Calculated properties

formula, case, functional, remark, result
methylated a-SiO2 (SiOCH model) with 2.8 Si-CH3 and 1.4 OH per nm², "reaction O-H* + acetone → O-(acetone·H)*, slab cell with a surface area of 1.45 nm²", r²SCAN+rVV10, this method missed its lab check on barriers; one patch of a glass that a learned potential made; the slab may have a lower form, energy barrier with respect to the adsorbed state 1.82 eV; ΔETS (vs. separated reactants) 0.99 eV
"Si(111) capped by a monolayer of Cl, one on each topmost Si", "etch step (*Si)SiCl3 → *SiCl + SiCl2(g) (SiCl2 leaving; once the site has reacted with 2 HCl), A = 1.15 nm² per surface cell", r²SCAN+rVV10, this method missed its lab check on barriers; includes the strain of a crowded layer, "E_act 0.43 eV; Ea,rev (from an intermediate) 0.49 eV; overall barrier height with desorption, max(Ej − Ei) for state j after state i 0.48 eV"